First-principles data

When the initial uptake of tricarbonyl(trimethylenemethane)ruthenium after the inhibitor ethanol (100 Pa; a full layer wherever it stays) on Cu2O(100) with 5.6 bridging OH per nm² (a model of copper's native oxide) versus amorphous SiO2 with 4.1 OH per nm² (precursor at 10 Pa) is calculated with transition-state theory on HSE06-D3(BJ)//r2SCAN+rVV10 (no better than guessing on published processes) (remark: r2SCAN+rVV10 missed its lab check on sticking probabilities; first steps on ideal surfaces, not a film's selectivity; one patch of a glass that a learned potential made; the limits are for a further step that takes 1 s or no time; the reference surface relaxed to a lower form; the slab has a lower form; this approach missed its lab check on selectivity; uptake on oxidised Cu may be too low), the lower limit of log10(uptake rate on oxidized Cu / uptake rate on SiO₂) at 250 °C is -37.5, the lower limit of log10(uptake rate on oxidized Cu / uptake rate on SiO₂) at 350 °C is -31.3, the upper bound of the log10 uptake-rate ratio of oxidised Cu to SiO₂ at 250 °C is -35.2 and the upper bound of the log10 uptake-rate ratio of oxidised Cu to SiO₂ at 350 °C is -27.4.